gas-phase negative ion formation via e⁻ + TaClBr₃ → TaBr₃ + Cl⁻ / CCSD(T)//ωB97X-D3(BJ) (remark: not checked against measurements; a ground state's spin is unsure) / reaction threshold energy from thermochemistry at 0 K 0.91 eV
the gas-phase dissociative electron attachment e⁻ + SeHPh → SePh + H⁻ / PBE0-D3(BJ)//ωB97X-D3(BJ) (remark: not checked against measurements) / reaction threshold energy from thermochemistry at 0 K 2.36 eV
AlHBr₂* on Al-terminated Al₃Ta(110) / RPBE//rev-vdW-DF2 (remark: the same calculation in rev-vdW-DF2 missed its lab check on binding energies) / harmonic-oscillator adsorption free energy at 10 Pa, 200 °C -0.26 eV / harmonic-oscillator adsorption free energy at 10 Pa, 300 °C 0.01 eV / harmonic-oscillator adsorption free energy at 10 Pa, 400 °C 0.27 eV
molecular N₂ trapped interstitially in an amorphous In/Ga/Zn oxide, In:Ga:Zn = 1:1:4, adjacent to a void, where the charge 0 state is an N₂ molecule with no metal bound to either N, Fermi energy at the conduction band edge, relative to gaseous N₂ / HISS (remark: a learned potential made the glass; not checked against measurements; without dispersion; one site in one model) / ΔEf (charge 0) 1.13 eV